Within HSE06, AlAgMo2O8 (aluminum silver molybdenum oxide) (P-3m1, trigonal) (remark: doubtful) is found to have a hole eff. mass (directional harmonic avg.) of 4.429 m₀.
Within r2SCAN, KBa2BiO5 (potassium barium bismuth oxide) (Immm, orthorhombic) (ε_biax = -1% in the (010) plane) (remark: doubtful) is found to have a hole eff. mass (directional harmonic avg.) of 1.835 m₀.
LaH2Br (R-3m, rhombohedral) (under +2.25% shear between [11-20] and [0001]) was studied in TASK, where its hole eff. mass (directional harmonic avg.) equals 0.585 m₀.
Within r²SCAN+rVV10, C5H12Cl2N2Pd (P212121, orthorhombic) (at 3 GPa) (remark: doubtful) is found to have a hole eff. mass (directional harmonic avg.) of 4.570 m₀.
LiCuAl2Se2S2 (C2, monoclinic) was studied in r²SCAN+rVV10 (remark: doubtful), where its hole eff. mass (directional harmonic avg.) equals 2.671 m₀.
Cd3MgS2Te2 (Pmm2) (+1.6% biaxial strain in the (100) plane) was studied in PBEsol, where its hole eff. mass (directional harmonic avg.) equals 0.247 m₀, its strain energy equals 3.133 meV atom⁻¹ and its average in-plane stress (tensile positive) equals 1.187 GPa.
Within optB86b-vdW, Na2MgH4 (I4/mmm) (remark: doubtful) is found to have a hole eff. mass (directional harmonic avg.) of 1.046 m₀.
Within rSCAN, SiO2 (silica) (I-42d, tetragonal) (at 6 GPa) (remark: doubtful) is found to have a hole eff. mass (directional harmonic avg.) of 5.012 m₀.